Simulation summary

Within HSE06 hybrid DFT, Mg on Ga's site next to Mg on Ga's site in zinc-blende GaP (F-43m) (charge -1, spin 1/2, about C2v symmetry, nucleus: P with 4 Ga at 2.36 to 2.37 Å, 7.71 Å from the atom with the most spin, mean of 2 alike) (remark: probably depends on the cell's size) is found to have a net spin on the atom (in its Voronoi cell) of 0.024 electrons, a net s spin on the atom (in its PAW sphere) of 0.001 electrons and a net p spin on the atom (in its PAW sphere) of 0.016 electrons.
Within HSE06 hybrid DFT, the Sc-Mg pair (Sc(Hf)–Mg(Hf)) in monoclinic HfO2 (minimum-energy configuration at every charge state) (remark: not checked against measurements) is found to have a lowest principal value of the elastic dipole (positive if it expands the crystal) (charge -1, Fermi level at the valence band top) of -7.0 eV, a middle principal value of the elastic dipole (positive if it expands the crystal) (charge -1, Fermi level at the valence band top) of -3.2 eV and a highest principal value of the elastic dipole (positive if it expands the crystal) (charge -1, Fermi level at the valence band top) of 6.2 eV.
An O atom (bonded to 2 In and 2 Zn; 3.38 Å from the defect) at an O vacancy (charge 0; the missing O was bonded to 2 In and 2 Zn; nearest metals Zn at 1.6 Å, In at 1.9 Å, In at 2.4 Å, Zn at 2.6 Å and Ga at 3.3 Å) in amorphous indium gallium zinc oxide with an atomic ratio of In:Ga:Zn = 1:1:2 was studied in LAK on r2SCAN geometries (remark: such values missed their lab check; a learned potential made the glass; the sign means little, as η is near 1), where its quadrupole coupling C_Q of ¹⁷O equals -1.70 MHz.
The vacancy-O pair (V(N)–O(N)) in beta-Si3N4 (N sites with 3 Si ligands, mean bond length 1.73 Å, and 3 Si ligands, mean bond length 1.74 Å, net spin moment 0 μB when the charge is +2 and 1 μB when it is +1, metastable geometry at charge +2) was studied in HSE06 hybrid DFT (remark: one charge is never the lowest (negative U); the pair isn't bound at some charges; such energies were too low in their lab check), where its vertical emission energy if radiative (electron capture at charge +2) equals 2.22 eV, its vertical photoionization energy (electron release from charge +1) equals 5.42 eV, its vertical emission energy if radiative (hole capture at charge +1) equals 0.35 eV and its vertical photoionization energy (hole release from charge +2) equals 3.54 eV.
Within r2SCAN on r2SCAN+rVV10 geometries, a C atom (in C9H17N2O3Ti; bonded to H, 2 C and Ti) of the adsorbed product of the step O-Ti(C5H5)(NMe2)2* + O3 → O-Ti(NMe2)2(C5H5O3)* (earlier: TiCp(NMe2)3 binds at O-H and loses NMe2 as HNMe2) on hydroxylated α-cristobalite SiO2(101) (single silanols, 4.9 OH/nm²) (surface concentration Γ = 0.61 nm⁻²) (remark: the product may have lower forms) is found to have a Bader charge of C (ground state) of -0.33 e, a Bader charge of C (with the core hole, counting its charge) of -1.18 e and an adsorbate's gain of Bader electrons with the core hole (which overstates the charge transfer) of 0.11.
Ru/Cu(110) (single adatom, 1.5% biaxial compression) was studied in transition-state theory on r2SCAN+rVV10 (remark: not checked against measurements; the prefactor is assumed, and may be tenfold off), where its rate per path of exchange with a surface atom (25 °C) equals 8.5e+06 s⁻¹, its rate per path of exchange with a surface atom (100 °C) equals 1.2e+08 s⁻¹, its rate per path of exchange with a surface atom (250 °C) equals 2.6e+09 s⁻¹ and its rate per path of exchange with a surface atom (400 °C) equals 1.4e+10 s⁻¹.
A surface O atom (bonded to H and Si, and to Hf of the adsorbate; donating an H bond to O; 1.1 Å below the adsorbate-free surface's top heavy atom) beside intact adsorbed Hf(NMe2)4 on a-Si2N2O with 1.7 NH2/nm², 3.4 OH/nm² and 3.4 NH/nm² (surface concentration Γ = 0.85 nm⁻²) was studied in HSE06 ΔSCF on r2SCAN+rVV10 geometries (remark: its lab check passed, but had no case like this; one small patch, and a learned potential made the glass; the surface is metastable, as it has a lower form), where its core-level O 1s binding energy (from the vacuum level of the adsorbate-free surface, calibrated to one measured line) equals 537.19 eV and its core-level O 1s binding-energy shift (relative to the substrate's own line) equals 0.87 eV.
Within r2SCAN with half a core hole, an O atom (neighbours Ga at 1.87 Å (which has 4 O), Ga at 1.89 Å (4 O), Ga at 2.03 Å (5 O), Zn at 2.49 Å (5 O)) in amorphous Ga-Zn-O with Ga:Zn = 5:1 (no defects, quench #8, broadening = 1 eV, energy calibrated to expt. ZnO peak) (remark: not checked against measurements; a learned potential made the glass) is found to have a peak cross-section of the O K-edge absorption (1st of 3 peaks) of 1.02 Mb, a peak cross-section of the O K-edge absorption (2nd of 3 peaks) of 1.02 Mb and a peak cross-section of the O K-edge absorption (3rd of 3 peaks) of 0.43 Mb.
Within HSE06 on r2SCAN geometries, an O atom (bonded to 3 Ga; 3.94 Å from the defect) at interstitial H (charge +1; as a hydroxyl; nearest metals Zn at 2.4 Å, Ga at 2.6 Å, In at 2.7 Å, Ga at 2.9 Å and Ga at 3.3 Å) in amorphous indium gallium zinc oxide with an atomic ratio of In:Ga:Zn = 1:4:1 (remark: such values missed their lab check; a learned potential made the glass) is found to have a quadrupole coupling C_Q of ¹⁷O of 5.11 MHz.
the surface step Ir(hfac)* → Ir* + hfac* on Ir(100) (hfac: hexafluoroacetylacetonate) was studied in RPBE//rev-vdW-DF2 (remark: an earlier saddle may be higher; no saddle was found on the path), where its energy of the proposed path's top above the adsorbed reactant equals 0.66 eV.
Within LAK ΔSCF on r2SCAN geometries, the nearest metal to an H on metal at an O vacancy holding one H (charge -1; with two electrons trapped on metals) in amorphous In-Zn oxide (In:Zn = 1:1) (remark: not checked against measurements; a learned potential made the glass; most sites may ionize in a larger cell; some sites aren't minima in HSE06; most sites are probably less stable than at charge +1) is found to have a scatter (1σ) of the core-level In 3d binding-energy shift (over 5 sites where that is In) of 0.30 eV and a scatter (1σ) of the core-level Zn 2p binding-energy shift (over 12 sites where that is Zn) of 0.30 eV.
Within harmonic transition-state theory on RPBE//rev-vdW-DF2, SiH2Cl2* → SiH2Cl* + Cl* on the Si-terminated tetragonal WSi2(112) surface with 4.8 CH3/nm² preadsorbed (in-plane cell area 1.24 nm²) (remark: the barrier may be too high, as the path starts above the reactants' lowest state; the layer rearranges into a higher form than its reference, and a lower one may exist; the reactant is unbound in this method, so this means little) is found to have a log10 of the forward rate constant in s⁻¹ (200 °C) of -13.7, a log10 of the forward rate constant in s⁻¹ (300 °C) of -9.2 and a log10 of the forward rate constant in s⁻¹ (400 °C) of -6.1.
A substitutional Ir impurity at the Zn site (Ir(Zn)) in ordered Mg0.125Zn0.875Se (F-43m) (ordered alloy, Wyckoff position 4b, coordinated by 4 Se at an average distance of 2.47 Å) was studied in DD-RSH-CAM, where its zero phonon line (electron capture at charge +1) equals 2.39 eV, its relaxation energy (electron capture at charge +1) equals 0.36 eV, its mean phonon energy (electron capture at charge +1) equals 25 meV, its lower bound on the Huang Rhys factor (electron capture at charge +1) equals 14.2, its classical barrier to nonradiative capture (electron capture at charge +1) equals 2.89 eV and its emission peak if radiative (electron capture at charge +1) equals 2.03 eV.
Within DFT (PBEsol), random substitution of molybdenum by ruthenium in Mo (Im-3m) (12.0 defects per 100 lattice sites) is found to have a shortest distance from Ru to the nearest Ru of 2.73 Å, a shortest distance from Ru to the nearest Mo of 2.55 Å and a shortest distance from Mo to the nearest Mo of 2.57 Å.
Within rev-vdW-DF2//r2SCAN+rVV10, F2 adsorbed on GaN(0001) with NH2 on 3/4 of the top Ga atoms and NH3 on the remaining 1/4 (non-dissociative adsorption, θ = 0.95 nm⁻²) (remark: not checked against measurements; the slab has an unscreened polarization field; at best metastable, as a reacted form is lower in r2SCAN+rVV10) is found to have an adsorption energy (negative if bound) of -0.16 eV.
Within binary-encounter-Bethe (BEB) theory on G0W0 levels//ωB97X-D3(BJ), gaseous Lu(OH) (name: hydroxolutetium) (remark: not checked against measurements) is found to have a total electron-impact ionization cross section at 50 eV of 7.31 Å², a total electron-impact ionization cross section at 70 eV of 7.47 Å², a total electron-impact ionization cross section at 100 eV of 7.25 Å², a total electron-impact ionization cross section at 200 eV of 6.10 Å², a total electron-impact ionization cross section at 500 eV of 4.12 Å² and a total electron-impact ionization cross section at 1000 eV of 2.80 Å².
The Mg-Be pair (Mg(Si)–Be(Si)) in 4H-SiC (P6_3mc) (minimum-energy configuration at every charge state) was studied in r2SCAN meta-GGA (remark: the spin is unsure; not checked against measurements), where its lowest principal value of the elastic dipole (positive if it expands the crystal) (charge -1, Fermi level at the valence band top) equals -2.5 eV, its middle principal value of the elastic dipole (positive if it expands the crystal) (charge -1, Fermi level at the valence band top) equals 8.5 eV and its highest principal value of the elastic dipole (positive if it expands the crystal) (charge -1, Fermi level at the valence band top) equals 18.4 eV.
Within LDA on r2SCAN+rVV10 geometries, a substrate-free HfO2 film with a thickness of 6 cation layers, cut parallel to the (100) plane of the polar Pca21 crystal (polar c axis, 1×2 surface cell (51 Å²), unpassivated, 2 Nd_Hf + 1 V_O per cell, Nd in the surface cation layer) (remark: the same calculation in r2SCAN+rVV10 missed its lab check; the doped film is only metastable; includes a lasting rearrangement of the host; the doped film is only metastable with the dopants in the middle; includes a rearrangement of a face with the dopants in the middle) is found to have a segregation energy from the film's middle (negative if favorable) of -1.209 eV per Nd.
The band of the C-O stretch of CO bonded to Al (mixed with the C-O stretch of CO bonded to Ru; one mode per cell) at the reacting site after the step Ru(dmbd)(CO)3 → Ru(dmbd)(CO)2* + CO* (dmbd = 2,3-dimethylbutadiene) on bare Al(111) surface (in-plane cell area of 1.1 nm²) was studied in r2SCAN+rVV10 (remark: not checked against measurements; the product may have lower forms), where its infrared intensity (per cell, field normal to the surface) equals 7.5 km/mol.
Within harmonic transition-state theory on optB88-vdW//rev-vdW-DF2, the decomposition CHCHCHC* → CHCHC* + CH* on MoSi2(110) (tetragonal, Mo/Si-terminated) (remark: the same calculation in rev-vdW-DF2 missed its lab check on barriers) is found to have a log10 of the forward rate constant in s⁻¹ (200 °C) of -0.8, a log10 of the forward rate constant in s⁻¹ (300 °C) of 1.7, a log10 of the forward rate constant in s⁻¹ (400 °C) of 3.5 and a log10 of the backward rate constant in s⁻¹ (300 °C, per site at unit coverages) of -6.1.
Within harmonic transition-state theory on RPBE//rev-vdW-DF2, the reaction cyclo[C(CH3)(SiCl3)CHCHCHCH]* → (MeCp)* + SiCl3* on Si-terminated ZrSi2(021) (axes c < a < b) (remark: further bonds break past the saddle) is found to have a log10 of the backward rate constant in s⁻¹ (300 °C, per site at unit coverages) of -4.7 and a log10 of the reaction probability per collision from the gas (300 °C) of -17.7.
Within optB88-vdW//rev-vdW-DF2, CC(O)CHC(CF2)O* dissociating to CC(O)CHC(CF)O* + F* on Al/Cu-terminated η2-CuAl(001) (b < c < a) (remark: not checked against measurements; the surface itself rearranges) is found to have a reaction energy (each species adsorbed separately) of -1.72 eV.
Within r2SCAN+rVV10, the originally bare (1-102) face of alpha-Al2O3 after uptake of 1.6 HBr molecules per square nanometer (surface area of 1.22 nm² per cell) (remark: from a provisional projection) is found to have a mean H-O ICOHP (added H bonded to 1 O) of -8.54 eV and a mean H-O bond order ICOBI (added H bonded to 1 O) of 0.69.
Within DFT-LDA, calcium-doped wurtzite ZnO (50% of cation sites) (single-domain, fully relaxed Zn24Ca24O48 supercell, one special quasi-random structure) (remark: the same calculation in r2SCAN+rVV10 missed its lab check; uncertain, as one strain is very soft) is found to have a piezoelectric constant d33 of 62.6 pm/V, a piezoelectric constant d31 of -21.9 pm/V and a piezoelectric constant d15 of -4.7 pm/V.
a parallel bilayer of H-WTe2 on ZrS2 in AbC AbA stacking (stacking notation starts at the bottom, capitals mark anions, common in-plane lattice imposed on the layers) was studied in DFT-LDA (remark: not checked against measurements; rough, as the gap is nearly or fully closed), where its valence band maximum relative to the vacuum above equals -5.020 eV and its conduction band minimum relative to the vacuum above equals -5.040 eV.
Within HSE06//r2SCAN+rVV10, the originally bare (010) face of alpha-MoO3 after uptake of 5.4 HF molecules per square nanometer (surface area of 1.29 nm² per cell) (remark: a rebuilt layer, which a real surface needn't reach; the slab may be too thin) is found to have a shift of the vacuum level from the unmodified surface (against the potential deep in the slab) of -0.91 eV.
Rh(PF3)2 adsorbed on Rh(100) was studied in RPBE//rev-vdW-DF2 (remark: the same calculation in rev-vdW-DF2 missed its lab check; a ligand is bound by another atom than usual), where its formation energy (against Rh(s), HF(g), PH3(g) and H2(g)) equals -3.24 eV.
Within r2SCAN+rVV10, the reaction Si-Si + H2S → Si-SH + H-Si of one molecule with one Si-Si bond in hydrogenated amorphous SiC with 42 atomic percent hydrogen (simulated as Si40C44H60) (one site selected for a low-lying transition state, d(Si–Si) = 2.4 Å, attacked Si with 3 C and 1 Si neighbors, leaving Si with 3 C and 1 Si, ∠ at the latter = 96°, 101° and 118° from this bond) (remark: this method missed its lab check on reaction energies; the glass is a bond-switching model; other bonds change too) is found to have a reaction energy (from the free gas and the empty glass, negative if favourable) of 0.23 eV.
Within HSE06 hybrid DFT, the F-Nb pair (F(i)–Nb(Zr)) in baddeleyite (ZrO2) (-2 charge state, S = 1, near-C1 symmetry) is found to have a net spin on all the F atoms of 0.01 electrons, a net spin on all the Nb atoms of 1.46 electrons, a net spin on all the O atoms of 0.40 electrons and a net spin on all the Zr atoms of 0.13 electrons.
Dissolved Os in TiAl3 (I4/mmm) (rich limits set by the pure elements or spontaneous vacancies, ignoring other compounds) was studied in RPBE on r2SCAN geometries (remark: the same calculation in r2SCAN missed its lab check; this route is in doubt), where its equilibrium activation energy of diffusion by Al vacancies, from its most stable site (Ti-rich) equals 2.73 eV and its equilibrium activation energy of diffusion by Al vacancies, from its most stable site (Al-rich) equals 4.69 eV.
Within a mean-field microkinetic model on rev-vdW-DF2 (worse than guessing on published processes), thermal ALD of NiAl on Al-terminated NiAl(100) from Ni(tmeda)Cl2, then Al(CH3)2Cl, then H2 (doses: 10 Pa for 2 s then 100 Pa for 10 s then 100 Pa for 10 s, with 5 s purges, tmeda: tetramethylethylenediamine) (remark: this model missed its lab check; growth from the precursor alone may be false; the precursor already loosens a ligand as it lands; the model has no sink for the precursor's carbon, so any that stays limits growth; saturation is unsure, as dense layers rebuild the surface; no growth of NiAl, with solid C favoured; that may be false, as this functional puts deposition too far uphill) is found to have a net Al growth per cycle (100 °C) of 0.00 atoms/nm² and a net Ni growth per cycle (100 °C) of 0.00 atoms/nm².
Within r2SCAN meta-GGA, an O atom (bonded to 3 Ga; 3.77 Å from the defect) at an O vacancy holding one H (charge +1; as H on metal; the missing O was bonded to 3 Ga; nearest metals Ga at 1.7 Å, Ga at 1.9 Å, Ga at 2.8 Å, Ga at 2.9 Å and Ga at 3.2 Å) in amorphous Ga2O3 (remark: not checked against measurements; a learned potential made the glass; without the cell's charged background, about 0.2 eV higher per unit of positive charge; with the core hole its sign may differ) is found to have an initial-state O 1s binding-energy shift (relative to its element's mean in the defect-free film) of -0.07 eV and an initial-state O 1s binding-energy shift (relative to the same atom without the defect) of 0.05 eV.